## pyrite-type rhodium ditelluride
DFT-PBE results
density of states within about 0.4 eV of the Fermi level: 0.656 states/eV per atom

## TaVAl₆ (Cmmm, #65)
DFT-PBEsol results
density of states within about 0.4 eV of the Fermi level: 0.243 states/eV per atom
energy of mixing from VAl3 and TaAl3 in the I4/mmm structure: 8.785 meV/atom

## LaSnPb₂ (P4/mmm, #123)
DFT-PBE results
density of states within about 0.4 eV of the Fermi level: 0.619 states/eV per atom
shear modulus (Hill average): 21.77 GPa
Young's modulus (Hill average): 57.00 GPa
highest zone-centre vibration of the computed cell: 119.7 cm⁻¹
energy of mixing from LaPb3 and LaSn3 in the Pm-3m structure: 6.645 meV/atom
Poisson's ratio (Hill average): 0.309

## Co2RhAl3 (P-3m1)
DFT-PBE results
remark: doubtful
density of states within about 0.4 eV of the Fermi level: 0.410 states/eV per atom

## hcp Cd (P63/mmc)
DFT-PBE results
density of states within about 0.4 eV of the Fermi level: 0.285 states/eV per atom

## RuAl₂ (I4/mmm, #139)
DFT-PBEsol results
density of states within about 0.4 eV of the Fermi level: 0.183 states/eV per atom
shear modulus (Hill average): 129.6 GPa
Young's modulus (Hill average): 313.4 GPa
elastic constant C11: 312.3 GPa
elastic constant C12: 117.3 GPa
elastic constant C13: 117.3 GPa

## TaAl₂B₆ (R3̄m, #166)
DFT-PBE results
density of states within about 0.4 eV of the Fermi level: 0.157 states/eV per atom

## L12 TaRh3 (Pm-3m)
DFT-PBEsol results
density of states within about 0.4 eV of the Fermi level: 0.590 states/eV per atom
shear modulus (Hill average): 172.5 GPa
Young's modulus (Hill average): 432.8 GPa
elastic constant C11: 463.9 GPa
elastic constant C12: 209.4 GPa
elastic constant C44: 211.4 GPa

## titanium disilicide (I4/mcm, #140)
DFT-r2SCAN results
density of states within about 0.4 eV of the Fermi level: 0.820 states/eV per atom

## Ti₂CN (P4/mmm, #123), 1 + 1 superlattice
DFT-PBEsol results
density of states within about 0.4 eV of the Fermi level: 0.304 states/eV per atom
Drude plasma energy (mean over directions): 5.884 eV
Drude plasma energy (in the basal plane): 5.758 eV
Drude plasma energy (along c): 6.130 eV
resistivity times mean free path, ρλ (mean over directions): 9.307 10⁻¹⁶ Ω m²
resistivity times mean free path, ρλ (in the basal plane): 9.471 10⁻¹⁶ Ω m²

## B2 rhodium aluminide
revPBE results
density of states within about 0.4 eV of the Fermi level: 0.308 states/eV per atom

## rhombohedral elemental antimony (R3̄m, #166)
r2SCAN+D3(BJ) results
remark: doubtful
density of states within about 0.4 eV of the Fermi level: 0.137 states/eV per atom

## La4P3Se (Pm-3m)
DFT-PBEsol results
density of states within about 0.4 eV of the Fermi level: 0.267 states/eV per atom
shear modulus (Hill average): 46.38 GPa
Young's modulus (Hill average): 116.7 GPa
highest zone-centre vibration of the computed cell: 225.6 cm⁻¹
energy of mixing from LaSe and LaP in the Fm-3m structure: -48.32 meV/atom
Poisson's ratio (Hill average): 0.258

## Ti4CN3 (Pm-3m)
DFT-r2SCAN results
density of states within about 0.4 eV of the Fermi level: 0.349 states/eV per atom

## HfTaC₂ (P4/mmm, #123)
DFT-PBE results
density of states within about 0.4 eV of the Fermi level: 0.261 states/eV per atom

## Sc₃PbS₄ (Pm3̄m, #221)
vdW-DF-cx results
density of states within about 0.4 eV of the Fermi level: 0.526 states/eV per atom

## LiCu (P4/mmm, #123)
DFT-PBE results
density of states within about 0.4 eV of the Fermi level: 0.334 states/eV per atom

## Ca₃Ag (Pm3̄m, #221)
DFT-PBEsol results
remark: doubtful
density of states within about 0.4 eV of the Fermi level: 0.964 states/eV per atom

## Sc4Cu3Au (Im-3m)
AM05 results
density of states within about 0.4 eV of the Fermi level: 0.810 states/eV per atom

## rock-salt hafnium(III) nitride (Fm3̄m, #225)
DFT-PBEsol results
density of states within about 0.4 eV of the Fermi level: 0.295 states/eV per atom
shear modulus (Hill average): 172.1 GPa
Young's modulus (Hill average): 431.4 GPa
elastic constant C11: 660.8 GPa
elastic constant C12: 107.5 GPa
elastic constant C44: 124.0 GPa
expt.: shear modulus 202 GPa (cubic), Young's modulus 420 GPa (ceramic, 298 K, 5% porosity), C11 679 GPa (rock salt), C12 119 GPa (rock salt), C44 150 GPa (rock salt)

## RuRh (P4/mmm, #123)
DFT-PBEsol results
density of states within about 0.4 eV of the Fermi level: 1.082 states/eV per atom
shear modulus (Hill average): 201.0 GPa
Young's modulus (Hill average): 499.5 GPa
highest zone-centre vibration of the computed cell: 214.0 cm⁻¹
Poisson's ratio (Hill average): 0.242
longitudinal speed of sound in a polycrystal: 6.843 km/s

## In₂AsN (P4̄m2, #115)
DFT-PBE results
remark: doubtful
density of states within about 0.4 eV of the Fermi level: 0.166 states/eV per atom

## L12 ScRh₃
r2SCAN+rVV10 results
density of states within about 0.4 eV of the Fermi level: 0.844 states/eV per atom

## HfTi₃B₈ (P6/mmm, #191)
MS2 results
density of states within about 0.4 eV of the Fermi level: 0.128 states/eV per atom

## elemental barium-I
PBE+D3 results
density of states within about 0.4 eV of the Fermi level: 1.388 states/eV per atom

## TaMo (P4/nmm), 4 + 4 superlattice
revPBE results
density of states within about 0.4 eV of the Fermi level: 0.690 states/eV per atom

## rock-salt HfC (Fm-3m)
rev-vdW-DF2 results
density of states within about 0.4 eV of the Fermi level: 0.140 states/eV per atom

## AlB2-type titanium diboride (P6/mmm, #191)
DFT-r2SCAN results
density of states within about 0.4 eV of the Fermi level: 0.118 states/eV per atom

## NaTl-type LiZn
DFT-r2SCAN results
density of states within about 0.4 eV of the Fermi level: 0.292 states/eV per atom
Drude plasma energy (mean over directions): 8.062 eV
resistivity times mean free path, ρλ (mean over directions): 8.512 10⁻¹⁶ Ω m²

## ZrScRu2 (P4/mmm)
DFT (LDA) results
density of states within about 0.4 eV of the Fermi level: 0.478 states/eV per atom
energy of mixing from ZrRu and ScRu in the Pm-3m structure: -57.71 meV/atom

## CsCl-type ScZn
DFT-r2SCAN results
density of states within about 0.4 eV of the Fermi level: 0.732 states/eV per atom

## HfTi3C4 (Pm-3m)
DFT-PBEsol results
density of states within about 0.4 eV of the Fermi level: 0.162 states/eV per atom
shear modulus (Hill average): 189.3 GPa
Young's modulus (Hill average): 456.8 GPa
highest zone-centre vibration of the computed cell: 682.9 cm⁻¹
energy of mixing from TiC and HfC in the Fm-3m structure: 54.57 meV/atom
Poisson's ratio (Hill average): 0.206